Computed values

Pd2LaSb2(100) in P4/nmm, No. 129, 7.0 Å thin film / LDA / vacuum work function 4.35 eV
TaHf2C3(10-10) in P-3m1, No. 164, 5.6 Å thin film / r2SCAN / vacuum work function 3.74 eV
Ga2Ca(11-20) in P6_3/mmc, No. 194, 4.5 Å thin film / r2SCAN (remark: doubtful) / vacuum work function 3.36 eV
ZrS, (110) film, about 8 Å thick, with Te for the outermost S / PBEsol / vacuum work function 4.00 eV
ZnReHf2(110) in Fm-3m, No. 225, 6.9 Å thin film / PBEsol / vacuum work function 4.42 eV
Ni2YB2C(100) in I4/mmm, No. 139, 7.1 Å thin film / PBE / vacuum work function 4.10 eV
MoW2Si6(001) in C222, No. 21, 6.6 Å thin film / PBE / vacuum work function 4.47 eV
fully lithiated graphite (LiC6), (10-10) surface plane, 3.7 Å thin film / PBE / vacuum work function 6.22 eV
NbTaHf2Se8, sheet / MS2 / vacuum work function 5.05 eV
AlCo, (001) film, thickness ≈ 12 Å, indices referred to the ordered cell / r2SCAN (remark: doubtful) / vacuum work function 4.47 eV
CdSe(001) in Fm-3m, No. 225, 14.3 Å thin film / PBE / vacuum work function 5.08 eV
WNb(010) in Cmmm, No. 65, 11.3 Å thin film / r2SCAN+SOC / vacuum work function 4.67 eV
Sn7La3(100) in Cmmm, No. 65, 9.1 Å thin film / r2SCAN / vacuum work function 3.65 eV
TiGeSi(110) in F222, No. 22, 4.3 Å thin film / PBEsol (remark: doubtful) / vacuum work function 3.97 eV
Ga3Ti, (100) film, thickness t ≈ 8 Å / PBE / vacuum work function 4.34 eV
NbVC in P21/m, (010) surface, 6.0 Å film / PBEsol / vacuum work function 3.49 eV
LiMg2 in P63/mmc, (0001) surface, 15.1 Å film / PBE+D3(BJ) / vacuum work function 3.88 eV
Hf2ZrC3 in P-3m1, (10-10) surface, 5.7 Å film / r2SCAN+SOC / vacuum work function 4.14 eV
FeSb(11-20) in P6_3/mmc, No. 194, 4.0 Å thin film / PBE / vacuum work function 4.33 eV
WNbS4, vanadium replacing niobium in a sheet, 1-in-6 replacement / PBE / vacuum work function 5.92 eV
WMo2 in Fmmm, (010) surface, 6.7 Å film / LDA / vacuum work function 5.04 eV
L12 PtFe3(111) in Pm-3m, No. 221, 8.6 Å thin film / PBE / vacuum work function 4.82 eV
MoWTa2N4(010) in Cm, No. 8, 4.6 Å thin film / BLYP / vacuum work function 2.97 eV
SnTiSSe3 in Pm, No. 6, sheet, 1L / PBE / vacuum work function 5.68 eV
NbAsP, (100) film, slab thickness of about 8 Å, indexed in the ordered cell, As atoms nearest the surface replaced with Sb / LDA / vacuum work function 3.97 eV
CoNiAl2 in Pmm2, (110) surface, 8.7 Å film / PBE / vacuum work function 4.54 eV
bcc Au(110), 6.9 Å thin film / PBE / vacuum work function 5.17 eV; vs measured: Au (fcc, Fm-3m): work function 5.2 eV (single crystal, (110) face)
Sn2CuAu(11-20) in P-3m1, No. 164, 8.5 Å thin film / PBE / vacuum work function 4.32 eV
RhLaSi3(100) in I4mm, No. 107, 10.6 Å thin film / PBEsol / vacuum work function 3.93 eV
CsCl-type ZnTi(110), 8.8 Å thin film / PBE / vacuum work function 4.07 eV
NbTeSe, sheet / LDA (remark: doubtful) / vacuum work function 5.20 eV
LiZn, (111) film, about 14 Å thick, with Al for the outermost Zn / PBEsol / vacuum work function 4.27 eV